Calculated properties

When a sheet of NbWS4 (C2/m, No. 12) (number of layers: 1) is calculated with PBE+D3(BJ), the ΔHf is -0.94 eV/atom.
We ran r2SCAN+rVV10 on a sheet of GeSb2SeTe3 (R3m, No. 160) (number of layers: 1) (remark: doubtful: it includes the strain energy of another functional's geometry) and found that its ΔHf is -0.08 eV/atom.